{"compound": "Sn₃Au₂In₂", "space_group": "I4/mmm", "method": "DFT-PBEsol", "a [Å]": 3.297, "c-axis length [Å]": 29.58, "mass density [g/cm3]": 10.12, "average nearest-neighbor distance ⟨dNN⟩ [Å]": 3.062, "smallest first-neighbour distance of indium [Å]": 2.952, "largest In–ligand distance in the first coordination shell [Å]": 3.752}
{"compound": "InPd₂Hf", "space_group": "P4/mmm", "system": "-0.8% biaxial strain in the (001) plane", "method": "DFT-r2SCAN", "a [Å]": 3.339, "c-axis length [Å]": 6.452, "mass density [g/cm3]": 11.68, "average nearest-neighbor distance ⟨dNN⟩ [Å]": 2.823, "smallest first-neighbour distance of palladium [Å]": 2.784, "largest Pd–ligand distance in the first coordination shell [Å]": 2.950}